step in which adsorbed CHC and adsorbed O react to give adsorbed C2 and adsorbed OH on Ru(10-15) / rev-vdW-DF2 (remark: a lower path, on which other bonds change too, may exist) / C-H separation at the saddle point for the dissociating bond 1.38 angstrom / hydrogen-oxygen distance in the activated complex (bond being formed) 1.31 angstrom / magnitude of the TS imaginary frequency with the slab atoms held fixed 1649 cm-1 / q_ads(TS), net Bader charge -1.45 e / ZPE(TS) − ZPE(reactant state) -0.12 eV